Simulation summary

crystal	symmetry	case	functional	remark	result	lab value
SnGe3(110) surface	I-42d	slab thickness 8.3 Å, H-passivated	GGA-PBEsol	-	ionization potential 4.4 eV	-
BeGeSb2	I-42d	(110) surface, 8.2 Å film	r2SCAN+D3(BJ)	-	electron affinity 4.7 eV	-
CoMnNbHf	F-43m	point defect Mn_Co^{0}, vs. pure elements, 32 atoms/cell	TM	doubtful: it includes the strain energy of another functional's geometry	defect formation energy 0.0 eV	-
PbSnSe2	-	neutral Se-on-Pb antisite in a sheet, 36-atom cell	rVV10	doubtful	electron affinity 5.3 eV	-
Ge2SiN4	I-42d	-	DD-r2SCANH	-	theoretical widest gap near the Fermi level 4.697 eV; theoretical gap between filled and empty levels 4.697 eV	-
Zr2In	P63/mmc	(10-10) surface, 8.7 Å film	r2SCAN+rVV10+SOC	-	surface energy 2.0 J/m²	-
NbTi2HfN4	P4mm	point defect Sn_Ti (site 1 of 2), 1 out of 8	HSE06 hybrid DFT	-	density of states within about 0.4 eV of the Fermi level 0.313 states/eV per atom	-
NbRhO4(010) surface	P2/c	17.1-Å-thick slab	HSE06 hybrid DFT	-	surface energy 1.5 J/m²	-
BiSnGa	-	(110) slab, approximately 12 Å thick	GGA-PBEsol	-	lattice constant a 4.864 Å; lattice constant b 12.71 Å; mean distance to the nearest neighbour 3.011 Å; height between the outermost atoms 9.640 Å	-
LiTcF6	Fm-3m	neutral F vacancy, 32-atom cell, from the pure elements	r2SCAN+D3(BJ)-ATM	-	defect formation energy 3.9 eV	-
NiGe2 (nickel digermanide)	Fm-3m	point defect C_i^{0}, periodic cell with 24 atoms	GGA-PBEsol	-	density of states within about 0.4 eV of the Fermi level 0.401 states/eV per atom	-
TiWHf2O8	Cmm2	-	WC	-	net moment 0.2 μB per atom	-
HgTeSe2	-	point defect As_Se in a sheet, 1 out of 24	HSE06 hybrid DFT	-	ionization potential 5.9 eV	-
PdNb2	P4/nmm	niobium-site vanadium (next to 13 Nb and 1 Pd), 1 out of 16	rev-vdW-DF2	-	density of states within about 0.4 eV of the Fermi level 0.845 states/eV per atom	-
Zn5Pd(010) surface	Amm2	4.2-Å-thick slab	r2SCAN meta-GGA	-	work function 4.2 eV	-
TiTaWAl	P4mm	(110) surface, 4.6 Å film	DFT-LDA	doubtful: it includes the strain energy of another functional's geometry	surface energy 2.5 J/m²	-
PtScGe	Pnma	point defect Pt_Ge^{0}, vs. pure elements, 24 atoms/cell	SOGGA	doubtful: it includes the strain energy of another functional's geometry	defect formation energy 0.9 eV	-
PdRuLa2(110) surface	Fm-3m	5.0-Å-thick slab	HSE06 hybrid DFT	doubtful: it includes the strain energy of another functional's geometry	surface energy 0.6 J/m²	-
rhombohedral bismuth(III) telluride	R-3m	point defect Ru_Bi, 1 out of 14	r2SCAN+rVV10	doubtful	substitution energy 1.3 eV	-
InZn3	-	(001) slab, thickness of about 8 Å, with substitution of the outermost In by Al	r2SCAN meta-GGA	-	density of states within about 0.2 eV of the Fermi level 0.289 states/eV per atom	-
Al2GaInP4	P2221	point defect P_In^{0}, periodic cell with 32 atoms	r2SCAN meta-GGA	-	mean outward shift of the defect site's first shell of neighbours -0.110 Å; largest shift of a host atom 0.132 Å	-
Fe2P-type Pt2Ge	P-62m	point defect Pd_Pt (10-fold site), x_Pd = 8.33%	GGA-PBEsol	doubtful	density of states within about 0.4 eV of the Fermi level 0.276 states/eV per atom	-
BaSiO3	P212121	Sn substituting for Si, 1 in 8	HSE06 hybrid DFT	-	theoretical widest gap near the Fermi level 5.184 eV; theoretical gap between filled and empty levels 5.184 eV	-
Cu3TiO4(010) surface	Cm	7.3-Å-thick slab	HISS	-	theoretical band gap 0.0 eV	bulk Cu3TiO4 (phase not stated): optical gap = 2.15 eV ((Ahν)^1/2 plot, UV-Vis DRS Tauc plot)
half-Heusler LiZnAs	F-43m	(110) surface, 16.6 Å film	PET-OMAD-S (machine-learned potential)	-	surface energy 0.6 J/m²	-
TaW4S8Se2	Cm	sheet, 1 layer	rVV10	-	cleavage energy 0.5 J/m²	-
PtCu3La2Ge4	P-4m2	point defect Ge_Cu^{0} (4-fold site), periodic cell with 30 atoms	HSE06 hybrid DFT	-	density of states within about 0.4 eV of the Fermi level 0.280 states/eV per atom	-
Cr4Mo2V3(10-10) surface	P-3m1	10.8-Å-thick slab	GGA-PBEsol	-	work function 4.1 eV	-
SnAu2Mg(110) surface	Fm-3m	4.8-Å-thick slab	HSE06 hybrid DFT	-	theoretical band gap 0.0 eV	-
Na2S2O7 (sodium disulfate)	P-1	-	HSE06 hybrid DFT	-	theoretical widest gap near the Fermi level 7.334 eV; theoretical gap between filled and empty levels 7.334 eV	-
ScSnTe	P4/nmm	-	PET-MAD-S 1.6 (machine-learned potential)	-	bulk modulus 63 GPa	-
Ni2CuTi5	I4/mmm	-	HSE06 hybrid DFT	-	shear modulus (Hill average) 25.13 GPa; Young's modulus (Hill average) 71.16 GPa; highest zone-centre vibration of the computed cell 285.5 cm⁻¹; Poisson's ratio (Hill average) 0.416; longitudinal speed of sound in a polycrystal 5.362 km/s; transverse speed of sound in a polycrystal 2.035 km/s	-